DFT results

Formula; Space group; Theory; Result
C₁₁H₁₄O₅; P2₁; r2SCAN+rVV10 shifted to the HSE06 gap; "long-wavelength index of refraction 1.68; electronic dielectric constant 2.83; refractive index n (λ = 589 nm) 1.71; Δn(λ → ∞) 0.220; Δn(589 nm) 0.248; Abbe value 30"
Ag₂MnSiSe₄; Pmn2₁; r2SCAN+rVV10 shifted to the HSE06 gap; "long-wavelength index of refraction 2.56; electronic dielectric constant 6.54; refractive index n (λ = 589 nm) 2.83; Δn(λ → ∞) 0.097; Δn(589 nm) 0.067; photon energy at which the direct absorption coefficient reaches 1 μm⁻¹ 2.18 eV"
Ba₂CaWO₆; I4/m; r2SCAN shifted to the HSE06 gap; "long-wavelength index of refraction 2.05; electronic dielectric constant 4.20; refractive index n (λ = 589 nm) 2.10; Δn(λ → ∞) 0.007; Δn(589 nm) 0.007; Abbe value 28"
TlHgO; C2/m; r2SCAN+rVV10 shifted to the HSE06 gap; "long-wavelength index of refraction 2.85; electronic dielectric constant 8.11; refractive index n (λ = 589 nm) 3.42; Δn(λ → ∞) 0.172; Δn(589 nm) 0.231; photon energy at which the direct absorption coefficient reaches 1 μm⁻¹ 1.65 eV"
Na₃Ta₃WN₈; R-3m; r2SCAN shifted to the HSE06 gap; "long-wavelength index of refraction 2.86; electronic dielectric constant 8.18; refractive index n (λ = 589 nm) 3.58; Δn(λ → ∞) 0.778; Δn(589 nm) 1.484; photon energy at which the direct absorption coefficient reaches 1 μm⁻¹ 2.08 eV"
NaCeSeS; R3m; r2SCAN+rVV10 shifted to the HSE06 gap; "long-wavelength index of refraction 2.13; electronic dielectric constant 4.54; refractive index n (λ = 589 nm) 2.21; Δn(λ → ∞) 0.115; Δn(589 nm) 0.139; Abbe value 18"
CsHg₅Cl₁₁; C2/m; r2SCAN+rVV10 shifted to the HSE06 gap; "long-wavelength index of refraction 1.90; electronic dielectric constant 3.61; refractive index n (λ = 589 nm) 1.94; Δn(λ → ∞) 0.242; Δn(589 nm) 0.262; Abbe value 29"
RbGaHfSe₃; P2₁/m; r2SCAN+rVV10 shifted to the HSE06 gap; "long-wavelength index of refraction 2.89; electronic dielectric constant 8.36; refractive index n (λ = 589 nm) 3.91; Δn(λ → ∞) 0.663; Δn(589 nm) 1.933; photon energy at which the direct absorption coefficient reaches 1 μm⁻¹ 0.90 eV"
Sr2Ag2AsP; P-6m2; r2SCAN shifted to the HSE06 gap; "long-wavelength index of refraction 3.38; electronic dielectric constant 11.4; refractive index n (λ = 589 nm) 3.77; Δn(λ → ∞) 0.695; Δn(589 nm) 0.435; photon energy at which the direct absorption coefficient reaches 1 μm⁻¹ 0.63 eV"
HgAl2Te3Se; P1; r2SCAN+rVV10 shifted to the HSE06 gap; "long-wavelength index of refraction 2.78; electronic dielectric constant 7.74; refractive index n (λ = 589 nm) 3.24; Δn(λ → ∞) 0.105; Δn(589 nm) 0.293; photon energy at which the direct absorption coefficient reaches 1 μm⁻¹ 2.07 eV"
Sr2GdUO6; Fm-3m; r2SCAN+U shifted to the HSE06 gap; "long-wavelength index of refraction 1.98; electronic dielectric constant 3.90; refractive index n (λ = 589 nm) 2.02; Abbe value 31; photon energy at which the direct absorption coefficient reaches 1 μm⁻¹ 4.99 eV; computed energy difference ΔE (absorption onset minus band gap) 1.70 eV"
RbScCr₂O₈; Pnma; r2SCAN shifted to the HSE06 gap; "long-wavelength index of refraction 2.01; electronic dielectric constant 4.04; refractive index n (λ = 589 nm) 2.09; Δn(λ → ∞) 0.014; Δn(589 nm) 0.020; Abbe value 17"
C14H28CdN2O12S2; P-1; r2SCAN+rVV10 shifted to the HSE06 gap; "long-wavelength index of refraction 1.63; electronic dielectric constant 2.66; refractive index n (λ = 589 nm) 1.66; Δn(λ → ∞) 0.166; Δn(589 nm) 0.187; Abbe value 35"
Cs₂NpO₄; I4/mmm; r2SCAN shifted to the HSE06 gap; "long-wavelength index of refraction 1.94; electronic dielectric constant 3.77; refractive index n (λ = 589 nm) 2.00; Δn(λ → ∞) 0.000; Δn(589 nm) 0.028; Abbe value 23"
Ca₃SmSb₃; Cc; r2SCAN+rVV10 shifted to the HSE06 gap; "long-wavelength index of refraction 3.52; electronic dielectric constant 12.4; refractive index n (λ = 589 nm) 3.87; Δn(λ → ∞) 0.092; Δn(589 nm) 0.179; photon energy at which the direct absorption coefficient reaches 1 μm⁻¹ 1.18 eV"
Ag₃TeI; R3; r2SCAN+rVV10 shifted to the HSE06 gap; "long-wavelength index of refraction 2.89; electronic dielectric constant 8.33; refractive index n (λ = 589 nm) 3.25; Δn(λ → ∞) 0.093; Δn(589 nm) 0.118; photon energy at which the direct absorption coefficient reaches 1 μm⁻¹ 1.64 eV"
Ca₂MnWO₆; R3; r2SCAN+U shifted to the HSE06 gap; "long-wavelength index of refraction 2.12; electronic dielectric constant 4.49; refractive index n (λ = 589 nm) 2.21; Δn(λ → ∞) 0.030; Δn(589 nm) 0.033; Abbe value 14"
chloromenite (Cu₉O₂(SeO₃)₄Cl₆); -; r2SCAN shifted to the HSE06 gap; "long-wavelength index of refraction 1.95; electronic dielectric constant 3.82; refractive index n (λ = 589 nm) 2.04; Δn(λ → ∞) 0.100; Δn(589 nm) 0.114; Abbe value 13"
MoFe2P12; Pbcn; r2SCAN shifted to the HSE06 gap; "long-wavelength index of refraction 4.12; electronic dielectric constant 16.9; refractive index n (λ = 589 nm) 4.73; Δn(λ → ∞) 0.041; Δn(589 nm) 0.221; photon energy at which the direct absorption coefficient reaches 1 μm⁻¹ 1.20 eV"
Mg₂MnF₆; P4₂/mnm; r2SCAN+U shifted to the HSE06 gap; "long-wavelength index of refraction 1.42; electronic dielectric constant 2.01; refractive index n (λ = 589 nm) 1.42; Δn(λ → ∞) 0.018; Δn(589 nm) 0.018; Abbe value 100"
CdBeTe2; Pna21; r2SCAN+rVV10 shifted to the HSE06 gap; "long-wavelength index of refraction 2.66; electronic dielectric constant 7.09; refractive index n (λ = 589 nm) 2.88; Δn(λ → ∞) 0.052; Δn(589 nm) 0.074; photon energy at which the direct absorption coefficient reaches 1 μm⁻¹ 2.89 eV"
Rb₂TlVOF₅; I4mm; r2SCAN+U shifted to the HSE06 gap; "long-wavelength index of refraction 1.63; electronic dielectric constant 2.67; refractive index n (λ = 589 nm) 1.66; Δn(λ → ∞) 0.132; Δn(589 nm) 0.143; Abbe value 41"
KPbMnBr₆; P-31c; r2SCAN+U+rVV10 shifted to the HSE06 gap; "long-wavelength index of refraction 2.12; electronic dielectric constant 4.51; refractive index n (λ = 589 nm) 1.99; Δn(λ → ∞) 0.068; Δn(589 nm) 0.010; photon energy at which the direct absorption coefficient reaches 1 μm⁻¹ 1.01 eV"
AlSbO₃; P2₁2₁2₁; r2SCAN+rVV10 shifted to the HSE06 gap; "long-wavelength index of refraction 1.85; electronic dielectric constant 3.41; refractive index n (λ = 589 nm) 1.89; Δn(λ → ∞) 0.077; Δn(589 nm) 0.088; Abbe value 30"